Compound & Space group & Case & Method & Remark & CBM effective mass [m_0] \\
\hline
ScAlWO6 & P312 & - & PBEsol & - & 1.15 \\
Mg₂Zn₃S₄Se & R3m & - & r²SCAN+SOC & - & 0.20 \\
Y₂ScAu₃O₆ & C2/m & - & r2SCAN & doubtful & 0.43 \\
BaZrN₂ & I4̄2d & - & r2SCAN & doubtful & 0.88 \\
Sc5GaN6 & P2/m & - & PBEsol & doubtful: the gap is so narrow that the bands may be inverted & 0.20 \\
LiAg₂BiCl₆ & R3 & - & PBEsol & - & 0.81 \\
Cs₄H₄S₂TeSe & Cm & - & r2SCAN & - & 0.50 \\
MgGeSb₂O₈ & C2/m & - & WC & - & 0.29 \\
Hg2CdZnTe4 & I-4 & - & mTASK & - & 0.07 \\
NaAgGa2O4 & R-3m & 1 + 1 superlattice & PBEsol & doubtful: the gap is so narrow that the bands may be inverted & 0.30 \\
B1 NaBr & - & +2% uniaxial strain along [110], other dimensions held & LDA+SOC & - & 0.30 \\
Cu₂ZnSiSe₂Te₂ & C2 & - & PBEsol & - & 0.06 \\
Rb₂NaLiTe₂ & P4̄m2 & - & PBEsol & - & 0.22 \\
HfTeH₂ & R3m & - & PBEsol & doubtful: the gap is so narrow that the bands may be inverted & 0.26 \\
Sc₄GeO₈ & C2/m & - & r²SCAN+rVV10 & doubtful & 0.93 \\
K2Na2SiO4 & C2/m & - & SCAN & - & 0.40 \\
SrSbAsO₆ & P312 & - & optPBE-vdW & - & 0.43 \\
K4H4TeSSe2 & Cm & - & r²SCAN+D3(BJ)-ATM+SOC & - & 0.46 \\
LiYSSe & R3m & - & LDA & - & 0.40 \\
filled β-cristobalite-type CsTaN2 & Fd-3m & - & r2SCAN & - & 0.39 \\
Ca2PbSe3 & P-3m1 & - & LDA & - & 0.21 \\
Ba₂ScAgO₄ & P4/mmm & - & mBJ & doubtful & 1.81 \\
VNO & P2₁/c & - & MS0 & - & 1.46 \\
In₂GaAlS₄ & I4̄ & - & LDA & - & 0.32 \\
SrIn2SnO6 & R3 & - & r²SCAN+D3(BJ) & - & 0.25 \\
Pb3SnTe4 & R-3m & - & r2SCAN & doubtful & 0.15 \\
Ba₂AuO₂Br & R3̄m & - & PBEsol & - & 0.63 \\
SrPb₂Se₃ & P3̄m1 & - & r2SCAN & - & 0.21 \\
Li₂RaGeSe₄ & I4̄2m & - & r2SCAN & - & 0.43 \\
Bi₄S₃SeTe₂ & R3m & - & LDA & - & 0.29 \\
Zn₃Se₂Te & P3m1 & - & PBEsol & - & 0.09 \\
Cd₆Se₃TeS₂ & P31m & - & r2SCAN & - & 0.11 \\